Simulation summary

amorphous Ga-Zn-O with Ga:Zn = 2:1, Ga atom (bonded to 4 O; 3.23 Å from the defect) at interstitial H (charge -1; as H on metal; nearest metals Ga at 1.6 Å, Ga at 2.5 Å, Zn at 2.6 Å, Ga at 2.9 Å and Ga at 3.1 Å)
functional: r2SCAN meta-GGA
remark: not checked against measurements; a learned potential made the glass; usually not the lowest form at this charge; without the cell's charged background, about 0.2 eV higher per unit of positive charge; with the core hole its sign may differ
Ga 1s binding energy shift in the initial-state approximation, relative to the Ga mean in the pristine film: -0.30 eV
Ga 1s BE shift (initial state only, same atom, defective minus pristine): -0.05 eV

amorphous Ga-Zn oxide (Ga:Zn = 1:2), Ga atom (bonded to 4 O; 3.21 Å from the defect) at an O vacancy (charge 0; the missing O was bonded to 1 Ga and 2 Zn; nearest metals Ga at 1.5 Å, Zn at 1.5 Å, Zn at 2.1 Å, Ga at 3.2 Å and Zn at 3.4 Å)
functional: r2SCAN meta-GGA
remark: not checked against measurements; a learned potential made the glass; with the core hole its sign may differ
Ga 1s binding energy shift in the initial-state approximation, relative to the Ga mean in the pristine film: 0.49 eV
Ga 1s BE shift (initial state only, same atom, defective minus pristine): 0.02 eV

a-InGaZnO (In:Ga:Zn = 1:4:1), Ga atom (bonded to 4 O; 1.83 Å from the defect) at an O vacancy with one H 2.5 Å away (charge +1; as H on metal; the missing O was bonded to 3 Ga; the metals nearest to the vacant site are Ga at 1.8 Å, Ga at 2.2 Å, Ga at 2.3 Å, Zn at 2.8 Å and Ga at 3.1 Å)
functional: r2SCAN meta-GGA
remark: not checked against measurements; a learned potential made the glass; without the cell's charged background, about 0.2 eV higher per unit of positive charge; with the core hole its sign may differ
Ga 1s binding energy shift in the initial-state approximation, relative to the Ga mean in the pristine film: 0.17 eV
Ga 1s BE shift (initial state only, same atom, defective minus pristine): 0.37 eV

amorphous In-Ga-Zn oxide (In:Ga:Zn = 1:3:6), Ga atom (bonded to 4 O; 3.47 Å from the defect) at interstitial H (charge -1; as a hydroxyl; nearest metals Zn at 2.2 Å, Zn at 2.4 Å, Ga at 2.4 Å, Zn at 2.7 Å and Zn at 2.8 Å)
functional: r2SCAN meta-GGA
remark: not checked against measurements; a learned potential made the glass; metals trap two of the electrons, and in HSE06 such forms are almost never as stable as charge +1; includes a lasting rearrangement of the glass; without the cell's charged background, about 0.2 eV higher per unit of positive charge; with the core hole its sign may differ
Ga 1s binding energy shift in the initial-state approximation, relative to the Ga mean in the pristine film: -0.47 eV
Ga 1s BE shift (initial state only, same atom, defective minus pristine): 0.13 eV

amorphous Ga-Zn-O with Ga:Zn = 1:1, Ga atom (bonded to 4 O; 3.86 Å from the defect) at interstitial H (charge -1; as H on metal; nearest metals Zn at 1.7 Å, Ga at 1.8 Å, Zn at 3.1 Å, Zn at 3.2 Å and Ga at 3.2 Å)
functional: r2SCAN meta-GGA
remark: not checked against measurements; a learned potential made the glass; usually not the lowest form at this charge; without the cell's charged background, about 0.2 eV higher per unit of positive charge; with the core hole its sign may differ
Ga 1s binding energy shift in the initial-state approximation, relative to the Ga mean in the pristine film: -0.45 eV
Ga 1s BE shift (initial state only, same atom, defective minus pristine): -0.06 eV

amorphous In-Ga oxide (In:Ga = 1:1), Ga atom (bonded to 4 O; 2.87 Å from the defect) at an O vacancy (charge +2; the missing O was bonded to 3 Ga; nearest metals Ga at 2.2 Å, Ga at 2.2 Å, Ga at 2.8 Å, Ga at 2.9 Å and Ga at 3.5 Å)
functional: r2SCAN meta-GGA
remark: not checked against measurements; a learned potential made the glass; without the cell's charged background, about 0.2 eV higher per unit of positive charge; with the core hole its sign may differ
Ga 1s binding energy shift in the initial-state approximation, relative to the Ga mean in the pristine film: 0.03 eV
Ga 1s BE shift (initial state only, same atom, defective minus pristine): -0.07 eV

a-InGaZnO (In:Ga:Zn = 3:1:2), Ga atom (bonded to 4 O; 3.36 Å from the defect) at an O vacancy holding two H (charge +2; as one H on metal and a hydroxyl; the missing O was bonded to 4 In; nearest metals In at 2.1 Å, In at 2.3 Å, In at 2.3 Å, In at 2.6 Å and Ga at 3.5 Å)
functional: r2SCAN meta-GGA
remark: not checked against measurements; a learned potential made the glass; without the cell's charged background, about 0.2 eV higher per unit of positive charge; with the core hole its sign may differ
Ga 1s binding energy shift in the initial-state approximation, relative to the Ga mean in the pristine film: -0.16 eV
Ga 1s BE shift (initial state only, same atom, defective minus pristine): -0.17 eV

amorphous Ga-Zn-O with Ga:Zn = 1:5, Ga atom (with a share of the trapped electrons; neighbours O at 1.91, 1.98 and 1.99 Å; nearest metal Zn at 2.44 Å; 1.62 Å from the defect) at an O vacancy holding one H (charge -1; as H on metal; the missing O was bonded to 1 Ga and 3 Zn; nearest metals Ga at 1.6 Å, Zn at 1.8 Å, Zn at 2.1 Å, Zn at 2.7 Å and Ga at 3.2 Å)
functional: r2SCAN meta-GGA
remark: not checked against measurements; a learned potential made the glass; metals trap two of the electrons, and in HSE06 such forms are almost never as stable as charge +1; without the cell's charged background, about 0.2 eV higher per unit of positive charge; with the core hole its sign may differ
Ga 1s binding energy shift in the initial-state approximation, relative to the Ga mean in the pristine film: 0.01 eV
Ga 1s BE shift (initial state only, same atom, defective minus pristine): -0.20 eV

amorphous Ga₂O₃, Ga atom (bonded to 4 O; 3.90 Å from the defect) at an O vacancy holding two H (charge +2; as one H on metal and a hydroxyl; the missing O was bonded to 3 Ga; nearest metals Ga at 1.8 Å, Ga at 1.9 Å, Ga at 2.3 Å, Ga at 3.0 Å and Ga at 3.7 Å)
functional: r2SCAN meta-GGA
remark: not checked against measurements; a learned potential made the glass; without the cell's charged background, about 0.2 eV higher per unit of positive charge; with the core hole its sign may differ
Ga 1s binding energy shift in the initial-state approximation, relative to the Ga mean in the pristine film: 0.55 eV
Ga 1s BE shift (initial state only, same atom, defective minus pristine): 0.09 eV

a-InGaZnO (In:Ga:Zn = 2:3:1), Ga atom (bonded to 6 O; 3.29 Å from the defect) at an O vacancy (charge +2; the missing O was bonded to 2 In and 2 Zn; nearest metals In at 1.8 Å, Zn at 2.0 Å, Zn at 2.3 Å, In at 3.0 Å and Ga at 3.3 Å)
functional: r2SCAN meta-GGA
remark: not checked against measurements; a learned potential made the glass; without the cell's charged background, about 0.2 eV higher per unit of positive charge; with the core hole its sign may differ
Ga 1s binding energy shift in the initial-state approximation, relative to the Ga mean in the pristine film: 0.05 eV
Ga 1s BE shift (initial state only, same atom, defective minus pristine): 0.20 eV

amorphous Ga-Zn-O with Ga:Zn = 5:1, Ga atom (bonded to 4 O; 3.01 Å from the defect) at an O vacancy with one H 3.9 Å away (charge -1; as H on metal; the missing O was bonded to 2 Ga and 2 Zn; the metals nearest to the vacant site are Ga at 1.4 Å, Ga at 1.7 Å, Ga at 2.1 Å, Ga at 3.0 Å and Ga at 3.6 Å)
functional: r2SCAN meta-GGA
remark: not checked against measurements; a learned potential made the glass; metals trap two of the electrons; without the cell's charged background, about 0.2 eV higher per unit of positive charge; with the core hole its sign may differ
Ga 1s binding energy shift in the initial-state approximation, relative to the Ga mean in the pristine film: 0.31 eV
Ga 1s BE shift (initial state only, same atom, defective minus pristine): -0.08 eV

a-InGaZnO (In:Ga:Zn = 1:3:2), Ga atom (bonded to 5 O; 3.31 Å from the defect) at interstitial H (charge +1; as a hydroxyl; nearest metals Ga at 2.4 Å, Ga at 2.5 Å, Ga at 2.5 Å, Zn at 2.6 Å and In at 3.1 Å)
functional: r2SCAN meta-GGA
remark: not checked against measurements; a learned potential made the glass; without the cell's charged background, about 0.2 eV higher per unit of positive charge; with the core hole its sign may differ
Ga 1s binding energy shift in the initial-state approximation, relative to the Ga mean in the pristine film: 0.16 eV
Ga 1s BE shift (initial state only, same atom, defective minus pristine): 0.22 eV